First-principles data

crystal; case; theory; remark; result
CN adsorbed on Si-terminated NbSi2(10-12); -; rev-vdW-DF2; -; "q_Bader(ads) -1.42 e; adsorption-induced work function change at a coverage of one adsorbate per 1.53 nm² -0.01 eV; harmonic ν_max of the adsorbate 1461 cm^-1"
Sb(NMe2)3 adsorbed on α-cristobalite SiO2(101) with 4.9 single silanols per nm²; coverage 0.61 per nm², intact; r2SCAN+rVV10; at best metastable, as a reacted form is lower in r2SCAN+rVV10; "total Bader charge summed over the adsorbate atoms, net of nuclear charge 0.17 e; E_vac(after adsorption) − E_vac(before adsorption) -0.84 eV"
atomic Rh adsorbed on Rh(211); -; rev-vdW-DF2; -; "q_Bader(ads) -0.01 e; adsorption-induced work function change at a coverage of one adsorbate per 1.07 nm² -0.10 eV; harmonic ν_max of the adsorbate 176 cm^-1"
SiF3 adsorbed on Si-terminated Mo5Si3(110); -; rev-vdW-DF2; -; "q_Bader(ads) -0.40 e; adsorption-induced work function change at a coverage of one adsorbate per 1.01 nm² 0.56 eV; harmonic ν_max of the adsorbate 856 cm^-1"